Calculated properties

Al monomer on Hf(0001) / transition-state theory on PBEsol (remark: the same calculation in r2SCAN+rVV10 missed its lab check on barriers) / adatom hop rate per path along the easy diffusion direction at 25 °C 1.7e+09 s⁻¹ / adatom hop rate per path along the easy diffusion direction at 100 °C 8.2e+09 s⁻¹ / adatom hop rate per path along the easy diffusion direction at 250 °C 5e+10 s⁻¹ / adatom hop rate per path along the easy diffusion direction at 400 °C 1.4e+11 s⁻¹
elementary step AlCl3* → AlCl2* + Cl* on the Al termination of Al3Ti(110) at 17.9 nm⁻² Ti precoverage, A = 1.4 nm² / harmonic transition-state theory on optB88-vdW//rev-vdW-DF2 (remark: the same calculation in rev-vdW-DF2 missed its lab check on clean surfaces' barriers; the surface itself rearranges; the program warned about an electronic state; may be too fast, as any rise to the separated fragments isn't counted) / log10 of the reactive sticking coefficient at 300 °C 0.0